crystal	space group	theory	remark	magnetization M [Bohr magnetons per atom]
MgGaTeIBr	R3m, no. 160	r²SCAN+rVV10	-	0.0
SmAuBi2	P4/nmm, no. 129	PBEsol	4f moments left out	0.0
Li2BaSiSe4	I-42m, no. 121	r²SCAN+rVV10	-	0.0
AcSbTe	P4/nmm, no. 129	r²SCAN+rVV10	-	0.0
Na2LiTaNb2O6	P3m1, no. 156	r2SCAN	-	0.0
KFePtO4	P2/c, no. 13	r²SCAN+U	-	0.0
In2S3	R-3c, no. 167	HSE06	-	0.0
Cs2ReN3	Cc	r2SCAN	-	0.0